Crystal; Space group; System; Functional; Remark; Surface energy [J/m2]; experiment
vanadium chromium oxide VCr₂O₆; P4₂/mnm, #136; (001) surface plane, 8.6 Å thick layer; SevenNet-l3i5 (machine-learned potential); -; 1.4; -
ordered Cs₀.₅Na₀.₅F; R3̄m, #166; (112̄0) surface plane, 5.7 Å thick layer; DFT-PBEsol; -; 0.3; -
delafossite PtCoO₂; -; (112̄0) surface plane, 5.6 Å thick layer; MACE-MPA-0 (machine-learned potential); -; 1.0; -
GaP; R-3m; (0001) surface, 12.6 Å film; DFT (LDA); -; 1.7; GaP (F-43m): surface energy 1.5 J/m² (single crystal, (110) face, indentation bend fracture)
alpha-Co; P6₃/mmc, #194; (101̄0) surface plane, 12.8 Å thick layer; LDA (VWN); doubtful: it includes the strain energy of another functional's geometry; 2.9; Co (β (HCP), P63/mmc): mean surface energy 2.1 J/m²
ordered NbAs₀.₅P₀.₅; Pc, #7; (010) surface plane, 4.8 Å thick layer; SevenNet-0 (machine-learned potential); -; 1.3; -
GeSi2C2Sn; I-4m2; (100) surface, 6.9 Å film; DFT-PBEsol; -; 1.3; -
titanium niobium silicide TiNbSi₄; F222, #22; (110) surface plane, 4.2 Å thick layer; PET-OMAD-S (machine-learned potential); -; 1.9; -
Mg2AuCd; Fm-3m; (110) surface, 4.7 Å film; PBE+D3(BJ); doubtful: it includes the strain energy of another functional's geometry; 1.0; -
scandium aluminum indium nitride Sc₄AlInN₆; C2/m, #12; (010) surface plane, 14.0 Å thick layer; DFT-PBEsol; -; 2.7; -
CoNi2Cu; Pmm2; (110) surface, 8.0 Å film; EAM (force field); -; 1.7; -
AgCuIn6; C2/m; (110) surface, 7.8 Å film; DFT (r2SCAN); doubtful: it includes the strain energy of another functional's geometry; 0.5; -
Rh2GeSi; Pmn21; (100) surface, 8.0 Å film; PET-OMat-S (machine-learned potential); -; 1.5; -
ordered Ga₀.₅Al₀.₅N; R3̄m, #166; (112̄0) surface plane, 5.8 Å thick layer; DFT-PBEsol; -; 2.5; -
hafnium titanium nitride HfTiN; Cmmm, #65; (010) surface plane, 11.2 Å thick layer; DFT-PBEsol; -; 2.9; -
ordered GeS₀.₅Te₀.₅; Cm, #8; (010) surface plane, 6.0 Å thick layer; DFT (LDA); -; 0.5; -